[AM05] Cd2Zn3Te5 (I-4m2), +2.4% shear strain between [100] and [001]: E_strained − E_unstrained = 1.391 meV atom⁻¹, stress in shear = 0.557 GPa
[PBEsol] WCo3Al2 (P4/mmm): DOS near E_F (about ±0.4 eV) = 0.537 states/eV per atom
[LDA] Tl2MgF4 (I4/mmm): ΔE_f = -2.60 eV/atom
[PET-MAD-S 1.6 (machine-learned potential)] InGa2AsBi2 (I-4m2): atomic volume = 30.8 Å^3/atom